Computed values

## Mo₆Ta (#166)
r2SCAN meta-GGA results
volume per atom: 16 Å³ per atom

## Ge₂HfMo₂Zr (#107)
PBEsol+DMFT results
max. long-lived d moment (PM state): 0.125 Bohr magnetons
max. instantaneous d moment: 1.717 Bohr magnetons
quasiparticle mass enhancement: 1.067

## B₄HfTi (#191), 2:2 superlattice
HSE06 hybrid DFT results
theoretical band gap: 0.0 eV

## MgHgS2 (I-42d)
r2SCAN meta-GGA results
E_f: -0.9 eV/atom

## CMoNTi (#119)
r2SCAN meta-GGA results
average DOS within approximately ±0.2 eV of the Fermi level: 0.563 states/eV per atom

## Ag₂CdS₄Zr (#82)
HSE06 hybrid DFT results
me*: 0.64 m_e

## HNa₃S (#221)
DFT (PBEsol) results
theoretical lowest direct bandgap: 3.328 eV

## CGe₃Mo₂Sn₂ (#25)
PET-OMat-S (machine-learned potential) results
minimum optical phonon frequency ω_min at the Γ point (imaginary modes negative): -76.20 cm⁻¹

## FrCs2K3Br6 (C2/m)
DFT (PBEsol) results
theoretical band gap: 4.1 eV

## MoNbTaW (#35)
SG4 results
average DOS within approximately ±0.2 eV of the Fermi level: 0.686 states/eV per atom
average band velocity magnitude at EF: 5.871 10⁵ m/s
direction-averaged Drude plasma frequency: 7.395 eV
direction-averaged ρλ: 7.159 10⁻¹⁶ Ω m²

## HfIr₉Ti₂ (#164)
r2SCAN meta-GGA results
compression modulus: 315 GPa

## Al₃N₂P (#119)
DFT (PBEsol) results
remark: without LO-TO splitting
highest Γ-point phonon frequency: 645 cm⁻¹